First-principles data

hybrid DFT (HSE06) gives a slab cut parallel to the (100) plane of Au<sub>2</sub>Cu<sub>8</sub>Si (~13 Å thick, indexed on the ordered crystal's axes, outermost Au replaced by Ag) a calculated energy gap of 0.00 eV.

r2SCAN+SOC predicts that antimony-site germanium (Ge<sub>Sb</sub>) in GaAl<sub>3</sub>N<sub>2</sub>Sb<sub>2</sub> in Cmm2 (sublattice concentration 1/8) has an electronic DOS in a window of about ±0.4 eV centered on the Fermi energy of 0.231 states/eV per atom.